Calculated properties

Ag3Cu3P2S8 [P1], holmium replacing silver, Wyckoff site 1a, x = 0.48, y = 0.3, z = 0.49 / r²SCAN with HSE06 band edges / 0–0 transition energy for electron capture starting from charge state +2 1.19 eV / relaxation energy for electron capture in charge state +2 0.34 eV / mean phonon energy ħω for electron capture at q = +2 21 meV / HR factor S, lower limit (e⁻ capture, charge state +2) 16.3 / classical electron capture barrier for charge state +2 0.53 eV / luminescence band maximum for radiative capture of an electron by the defect with charge +2 0.85 eV
ThAuSi [P-6m2], dilute solid solution of gallium / r²SCAN (remark: it replaces Au; with a chemical potential of -1.08 eV for the replaced atom) / E_sol relative to the pure solute element -0.89 eV
chalcopyrite CdSiAs2 [I-42d], O on As's site, in the growth that favours it most / r²SCAN with HSE06 band edges / formation energy (charge +1, Fermi level at VBM) 1.57 eV / formation energy (charge 0, Fermi level at VBM) 2.82 eV / formation energy (charge -1, Fermi level at VBM) 3.52 eV / formation energy (charge -2, Fermi level at VBM) 5.33 eV / formation energy (charge -3, Fermi level at VBM) 6.95 eV
YBO2Se [Cmc21], Se on B's site, in the growth that favours it most / r²SCAN with HSE06 band edges / ΔHf (EF = E_VBM + Eg/2) 3.68 eV